Computed values

| Crystal | Symmetry | Case | Theory | Remark | Result | experimental value |
|---|---|---|---|---|---|---|
| InIrMgZr | F-43m | - | EV93 | - | mean electronic relative permittivity 19.98; long-wavelength refractive index (mean over directions) 4.470; birefringence (extraordinary less ordinary index) 0.000 | - |
| Bi2Se3 | P21/m | -4.5% biaxial strain parallel to (100) | AM05 | doubtful | mean electronic relative permittivity 14.71; long-wavelength refractive index (mean over directions) 3.835 | unstrained Bi2Se3 (R-3m): electronic permittivity = 29 (in the basal plane) |
| CsLaO8S2 | P-3m1 | - | EV93 | - | mean electronic relative permittivity 2.384; long-wavelength refractive index (mean over directions) 1.544; birefringence (extraordinary less ordinary index) -0.025 | - |
| AtBiS | P21/m | - | HLE16 | - | mean electronic relative permittivity 6.263; long-wavelength refractive index (mean over directions) 2.503 | - |
| AgNb3O8 | C2/c | - | PBEsol | - | mean electronic relative permittivity 6.781; long-wavelength refractive index (mean over directions) 2.604 | - |
| MgPSbSi | I212121 | - | PBEsol | doubtful | mean electronic relative permittivity 11.57; long-wavelength refractive index (mean over directions) 3.402 | - |
| BrClSr | R-3m | +1% (11-20) biaxial strain, out-of-plane dimension fixed | r2SCAN+D3(BJ)-ATM | - | mean electronic relative permittivity 2.901; long-wavelength refractive index (mean over directions) 1.703 | - |
| BiKSe2 | R3m | under 4.5 GPa pressure | r2SCAN+D3(BJ)-ATM | - | mean electronic relative permittivity 8.262; long-wavelength refractive index (mean over directions) 2.874 | - |